Crystal; Symmetry; System; Functional; Result
Ta; Im-3m; free-standing 0.83 nm diameter [110] nanowire, 14 atoms per repeat; DFT (r2SCAN); "fraction of bulk bonds broken in the ideal cut (bond cutoff 3.44 Å) 37 %; proportion of under-coordinated atoms in the unrelaxed, as-cut geometry 86 %"
titanium disilicide (TiSi2); Fddd, orthorhombic; isolated [010] wire in vacuum, 1.32 nm in diameter,, with a the shortest axis and c the longest, 81 atoms per repeat, as Ti27Si54; DFT (r2SCAN); "fraction of bulk bonds broken in the ideal cut (bond cutoff 3.06 Å) 18 %; proportion of under-coordinated atoms in the unrelaxed, as-cut geometry 56 %"
nickel disilicide (NiSi2); Fm-3m, cubic; isolated [100] wire in vacuum, 1.05 nm in diameter,, 36 atoms per repeat, as Ni12Si24; DFT (r2SCAN); "fraction of bulk bonds broken in the ideal cut (bond cutoff 2.8 Å) 21 %; proportion of under-coordinated atoms in the unrelaxed, as-cut geometry 64 %"
Rh; Fm-3m; free-standing 0.81 nm diameter [110] nanowire, 10 atoms per repeat; DFT (r2SCAN); "fraction of bulk bonds broken in the ideal cut (bond cutoff 3.23 Å) 30 %; proportion of under-coordinated atoms in the unrelaxed, as-cut geometry 80 %"
tantalum nitride (TaN); P-6m2, hexagonal; isolated [2-1-10] wire in vacuum, 0.61 nm in diameter,, 8 atoms per repeat, as Ta4N4; DFT (r2SCAN); "fraction of bulk bonds broken in the ideal cut (bond cutoff 2.67 Å) 33 %; proportion of under-coordinated atoms in the unrelaxed, as-cut geometry 88 %"
aluminum (Al); Fm-3m, cubic; isolated [111] wire in vacuum, 1.58 nm in diameter,, 85 atoms per repeat; DFT (r2SCAN); "fraction of bulk bonds broken in the ideal cut (bond cutoff 3.38 Å) 18 %; proportion of under-coordinated atoms in the unrelaxed, as-cut geometry 56 %"
molybdenum phosphide (MoP); P-6m2, hexagonal; isolated [10-10] wire in vacuum, 0.92 nm in diameter,, 26 atoms per repeat, as Mo13P13; DFT (r2SCAN); "fraction of bulk bonds broken in the ideal cut (bond cutoff 2.94 Å) 27 %; proportion of under-coordinated atoms in the unrelaxed, as-cut geometry 69 %"
tungsten disilicide (WSi2); I4/mmm, tetragonal; isolated [110] wire in vacuum, 0.48 nm in diameter,, 6 atoms per repeat, as W2Si4; DFT (r2SCAN); "fraction of bulk bonds broken in the ideal cut (bond cutoff 3.13 Å) 53 %; proportion of under-coordinated atoms in the unrelaxed, as-cut geometry 100 %"